Formula, Space group, System, Functional, Remark, Result
wurtzite ZnO, -, "V_O-H_i pair, net spin 0 μB at charge +3 and 1 μB at charge +2, in a metastable form at charge +3", HISS, one charge is never the lowest (negative U); the pair isn't bound at some charges; this method missed its lab check, (3+/2+) thermodynamic transition level above the valence band edge 1.89 eV; (3+/2+) thermodynamic transition level below the conduction band edge 1.57 eV
"second intermediate in the aqueous cleavage of the Si-O bond of Si(OH)-O at a corner of the cube Si8O12, whose other corners bear H (a cluster model of SiO2) by HF with H3O⁺", -, "3 further explicit waters, etchant at 1 mol/L, its parts already together, associative path; at this point: adduct", ωB97M-V/SMD//B3LYP-D4, -, Wiberg bond index (WBI) for the Si-O bond to the departing group 0.66; IAO partial charge of the central Si 1.90 e; IAO atomic charge on the departing O atom -0.99 e; Wiberg bond index (WBI) for the new Si-F bond 0.37
ScF3(100) at its fivefold site, -, "ligand transfer F* + AlCl(CH3)2 → CH3* + AlFCl(CH3), which hands CH3 to a top Sc atom (originally bonded to 5 F), 1.62 nm² cell", r²SCAN+rVV10, the product has a lower form, zero-point contribution to the reaction energy with reactants and products both at infinite separation -0.03 eV
"Ni single atom on pristine 1T-phase HfS2 monolayer, free-standing", -, "where it lands, in a periodic sheet of 48 atoms", r²SCAN+rVV10, -, highest occupied level relative to vacuum on the atom side -6.09 eV; ε_LUMO relative to E_vac on the atom's side -4.99 eV
osbornite (TiN), -, r2SCAN structure, LAK, -, average Fermi velocity 7.66 ×10⁵ m/s
"(Mg, O)-codoped rock-salt Al0.75Sc0.25N with 4.17% of the cations replaced by Mg and 4.17% of the anions by O", -, "stress-free, one quasi-random Al34Sc12Mg2N46O2 cell", HSE06 on r²SCAN+rVV10 geometries, not checked against measurements, "E_VBM − E_VBM(wurtzite), aligned at the anions 0.82 eV; conduction band minimum relative to that of the wurtzite phase, anion-aligned -0.58 eV"
the reaction BH2F* → BHF* + H* on Ru(0001), -, -, optB88-vdW//rev-vdW-DF2, the same calculation in rev-vdW-DF2 missed its lab check; a reactant or product has no intact minimum, transition-state energy relative to the gas-phase reactant -1.91 eV
"the aqueous conversion of [NbO2(OH)3]²⁻ (distorted trigonal bipyramidal, singlet) to [NbO3(OH)]²⁻ (tetrahedral, singlet)", -, balanced by liquid water, PBE0-D3(BJ)/SMD//B3LYP-D4 with no outer waters, not checked against measurements, ΔG°(25 °C) 8.6 kJ mol⁻¹
zinc blende GaN co-doped with 33.3% Mg and 16.7% Ta on the cation sites, -, "stress-free, one quasi-random Ga24Mg16Ta8N48 cell", r²SCAN, not checked against measurements, E − Ewz 62.2 meV per formula unit
amorphous SiO2 with 4.1 OH/nm², -, "bis(diethylamino)silane adsorbed, 1.45 nm² cell", transition-state theory on optB88-vdW//r²SCAN+rVV10, not checked against measurements; one patch of a glass that a learned potential made; the reference surface relaxed to a lower form; the slab has a lower form, "Ea(molecular desorption, 250 °C) in the Arrhenius rate law 1.37 eV; log10 k_des (k_des in s⁻¹) for desorption of the intact molecule at 150 °C 3.2; log10 k_des (k_des in s⁻¹) for desorption of the intact molecule at 250 °C 6.4; log10 k_des (k_des in s⁻¹) for desorption of the intact molecule at 350 °C 8.5; log10 k_des (k_des in s⁻¹) for desorption of the intact molecule at 450 °C 10.0"
Ta(CO)3* dissociation to Ta(CO)2* + CO* on Al3Ta(110)-Al, -, -, rev-vdW-DF2, -, "d(Ta–C) at the transition state for the bond being cleaved 3.12 Å; rigid-slab imaginary frequency at the first-order saddle point, given as a positive number 93 1/cm; Bader charge on the adsorbate in the transition state (net) -1.53 e; ZPVE correction to the forward barrier height -0.04 eV"
amorphous InGaZnO4, -, "In atom (bonded to 5 O; 3.75 Å from the defect) at an O vacancy (charge 0; the missing O was bonded to 2 In and 1 Ga; nearest metals Ga at 1.7 Å, In at 1.9 Å, In at 2.7 Å, In at 3.5 Å and In at 3.6 Å)", LAK on r²SCAN geometries, "such values missed their lab check, which had only other elements; a learned potential made the glass", QCC C_Q for In-115 -170 MHz
the reaction Si2H6* + Cl* → SiH3SiH2* + HCl* on Si-terminated IrSi(011) (axes b < a < c), -, -, harmonic transition-state theory on optB88-vdW//rev-vdW-DF2, the same calculation in rev-vdW-DF2 missed its lab check on barriers, log10 of the forward rate constant in site⁻¹ s⁻¹ at 200 °C and unit coverages -1.1; log10 of the forward rate constant in site⁻¹ s⁻¹ at 300 °C and unit coverages 1.3; log10 of the forward rate constant in site⁻¹ s⁻¹ at 400 °C and unit coverages 2.9
GeCl2 + O⁺ + 2e⁻ channel in the electron ionization of gas-phase GeOCl2, -, -, B2GP-PLYP-D3(BJ)//ωB97X-D3(BJ), not checked against measurements, thermodynamic threshold energy at 0 K 16.99 eV
"(Mg, Hf)-codoped w-AlN with Mg on 8.33% and Hf on 8.33% of cation sites", -, "stress-free, one quasi-random Al40Mg4Hf4N48 cell, uniform polarization reversal through the layered hexagonal structure", r²SCAN+rVV10, not checked against measurements, "ferroelectric switching barrier 150.0 meV per formula unit; reaction energy of polarization switching, E_final − E_initial, without dopant rearrangement 4.2 meV per formula unit; half the switched polarization along c 124.1 μC/cm2"
β-Ga2O3, C2/m, "Sn on Ga's site next to a vacancy of Ga, charge -2, on the Ga site with 4 O at 1.84 to 1.87 Å, atom: Sn with 6 O at 2.01 to 2.06 Å, part of the defect", r²SCAN ΔSCF, "such values missed their lab check, which had only other elements", Sn 3d core-level binding energy shift relative to substitutional Sn on the Ga site in charge state +1 -1.69 eV; Sn 3d initial-state CLS vs. Sn_Ga (q = +1) -1.72 eV; Sn 3d XPS shift due to final-state effects (referenced to tin substituting for gallium in the +1 charge state) 0.03 eV
Al3Lu, Pm-3m, "randomly placed Al atoms on Lu sites, 5.8 per 100 lattice sites, or 23% of the Lu sites, atoms at rest, averaged over directions", LDA + Kubo-Greenwood on PBEsol geometries, not checked against measurements, ρ0 44.3 micro-ohm cm; ρ_res/c (c = defect concentration) 7.7 μΩ cm per % of sites
an O vacancy near the interface of amorphous SiO2 on amorphous InGaZnO4, -, "0.3 Å into the amorphous SiO2 from interface 1, at a site bonded to 1 In + 1 Si + 1 Zn", TASK, one site in one model; a nearby site is lower; a lower state of another sort isn't counted; not converged with the cell's size; the same calculation in HSE06 missed its lab check, "Et − Ev (+2/0), a-InGaZnO4 1.91 eV"
isolated neutral Te–Xe atom pair, -, "lowest electronic state found, relative to the separate atoms", scalar-relativistic LDA, not checked against measurements, interaction energy at a separation of 0.35 Å 10023.2 eV; interaction energy at a separation of 0.4 Å 7026.5 eV; interaction energy at a separation of 0.45 Å 5044.8 eV; interaction energy at a separation of 0.5 Å 3722.9 eV; interaction energy at a separation of 0.6 Å 2075.5 eV; interaction energy at a separation of 0.7 Å 1240.2 eV
gas-phase dissociation InCl2(OtBu) → InCl(OtBu) + Cl, -, -, B2GP-PLYP-D3(BJ)//ωB97X-D3(BJ), not checked against measurements, bond dissociation energy at 0 K 3.67 eV
"Br-adsorbed Cu(111) (θ = 6.1 Br/nm², initially adsorbate-free surface)", -, "removal of one surface atom as CuBr2(g), 0.66 nm² cell", r²SCAN+rVV10, not checked against measurements; an upper bound, "ΔE_removal at the most favorable site found, with any ligands drawn from the surface 5.42 eV"
a-C:H with 36 at.% H (modeled as C96H54), -, "one NH3 molecule, at one cell's lowest site, centred 2.12 Å from the nearest atom of the undisturbed glass, closest contact H to C 2.11 Å", r²SCAN on r²SCAN+rVV10 geometries, "not checked against measurements; the glass is a bond-switching model; for the intact gas, which may also react with the glass", E(host + dissolved gas) − E(host) − E(free gas) 0.21 eV
dimer-reconstructed Ge(100)-(2×1) surface with each dimer atom capped by one Cl, -, "etch step (*Ge)GeCl3 + H(g) → *Ge• + GeHCl3(g) (H• breaking the last Ge-Ge back bond; once the site has reacted with 2 Cl2), 1.28 nm² cell", transition-state theory on HSE06-D3(BJ)//r²SCAN+rVV10, this method missed its lab check on barriers; includes the strain of a crowded layer; semilocal DFT tends to lower or remove radicals' barriers, log10 of the rate per empty site in s⁻¹ for gas-phase reactant at 1 Torr crossing the barrier at 25 °C -0.5; log10 of the rate per empty site in s⁻¹ for gas-phase reactant at 1 Torr crossing the barrier at 250 °C 1.9; log10 of the rate per empty site in s⁻¹ for gas-phase reactant at 1 Torr crossing the barrier at 600 °C 3.2
TiN(001)/m-HfO2(010)/TiN(001) stack with 7.5 extra O atoms per nm², -, O atom (bonded to 2 Ti at 2.05 to 2.14 Å and 2 Hf at 2.17 to 2.18 Å; 2.1 Å into the monoclinic HfO2(010) from the electrode's outer plane) in a stack, r²SCAN, one small model of the interface, ground-state QTAIM charge of O -1.26 e; screening charge (electrons gained) on the core-hole atom in bands within roughly 1 eV of EF 0.00
the reaction CH2CH(CH2)O* → CH2CHCH2* + O* on Ir(111), -, -, RPBE//rev-vdW-DF2, -, "intrinsic activation energy of the surface step, from the adsorbed reactant 1.23 eV"
"Mo_3 on bare Si(100)-p(2×2) featuring buckled surface dimers, no passivation", -, "lowest form found, unreacted with the surface", rev-vdW-DF2, the same calculation in r2SCAN+rVV10 missed its lab check; may include a change of the surface itself; an atom lies within the surface; rests on an intact structure that is metastable against reacting with the surface, island binding energy per atom with respect to well-separated adatoms (> 0 if bound) 0.34 eV; detachment energy of one atom to an isolated adatom 0.77 eV; energy per metal atom referenced to the bulk phase of the metal 1.44 eV; mean adsorption energy per atom relative to free atoms (positive = exothermic) 5.32 eV
γ1-Al4Cu9, -, -, rev-vdW-DF2, -, harmonic formation enthalpy at 298 K -0.211 eV atom⁻¹
non-crystalline In–Ga–Zn oxide with [In]:[Ga]:[Zn] = 2:1:2, -, "O atom (bonded to 2 In and 1 Zn; 2.40 Å from the defect) at an O vacancy (charge +2; the missing O was bonded to 2 In, 1 Ga and 1 Zn; nearest metals Zn at 1.9 Å, Ga at 2.0 Å, In at 2.4 Å, In at 2.6 Å and Ga at 3.3 Å)", r²SCAN, such values missed their lab check; a learned potential made the glass, ¹⁷O quadrupolar coupling constant C_Q -5.22 MHz; electric field gradient asymmetry parameter 0.64
an isolated pair of neutral Na and Ta atoms, -, "lowest electronic state found, relative to the separate atoms", scalar-relativistic MP2, not checked against measurements, interaction energy at a separation of 0.6 Å 630.8 eV; interaction energy at a separation of 0.7 Å 358.9 eV; interaction energy at a separation of 0.8 Å 217.1 eV
unsupported 5-cation-layer Hf0.5Zr0.5O2 (100) slab cleaved from the monoclinic P21/c phase, -, "Hf and Zr in alternate planes, bare", one-shot HSE06 on r²SCAN+rVV10 orbitals and geometries, not checked against measurements; the k-mesh can miss a band edge, "ionisation energy I measured to the upper of the slab's two vacuum levels 8.22 eV; ionization energy of the surface with the lower vacuum level 7.99 eV; electron affinity (E_vac − EC), higher-E_vac face 3.00 eV; electron affinity χ at the face with the lower vacuum level 2.77 eV; theoretical energy band gap (counting any surface states) 5.22 eV"
gaseous AuBr, -, name: gold monobromide, ωB97M-V//ωB97X-D3(BJ), -, "ΔE_relax (cation, neutral geometry → cation geometry) 0.00 eV; anion relaxation energy (E_relaxed − E_neutral geometry) -0.13 eV"
gas-phase dissociative electron attachment e⁻ + SnH3(SiMe3) → SnH3⁻ + SiMe3, -, -, CCSD(T)//ωB97X-D3(BJ), not checked against measurements, thermodynamic threshold energy at 0 K 1.09 eV